Computed values

- Ge7CF32 (I-43m): optB86b-vdW density 2.95 g/cc, energy above the convex hull of competing phases 5 meV/atom
- O3-NaScO2 (R-3m): r2SCAN+rVV10 magnetization M 0.0 Bohr magnetons per atom
- LiC5H3O4N2·H2O (P1): hybrid DFT (HSE06) calculated VBM–CBM gap 4.3 eV
- CaDy2Te4 (P2/m): r2SCAN+rVV10 formation energy -1.7 eV atom⁻¹
- Mg4ZnO5 (C2/m): r2SCAN+rVV10 bulk modulus B0 175 GPa
- Cu2CdO4(211) surface (I41/a): DFT (r2SCAN) ionisation energy 6.2 eV
- Sr16Cr7TiSb8O48 (I4/m): r2SCAN+U formation energy -2.6 eV atom⁻¹
- rhombohedral LaCuO3(12-32) surface: r2SCAN+rVV10 specific surface energy 1.7 J/m²
- AgZnInTe3(101) surface (C2221): DFT (r2SCAN) specific surface energy 0.3 J/m²
- CoIr (P-6m2): DFT (r2SCAN) volume 13 Å³/atom
- Er2CO(10-14) surface (R-3m): DFT (r2SCAN) (remark: on (10−14), next to Er) activation barrier Ea for dissociative adsorption of H2(g) calculated with the r2SCAN functional 0.025 eV, r2SCAN H2* dissociation barrier 0.18 eV, transition-state (TS) energy for H2 splitting at the r2SCAN level 0.02 eV
- KNF5 (P-1): DFT (r2SCAN) (remark: the magnetic order is undecided) maximum local magnetic moment 0.48 Bohr magnetons, magnetisation μ0M 0.10 T, E(lowest non-FM order) − E(FM) 0.0 meV per magnetic atom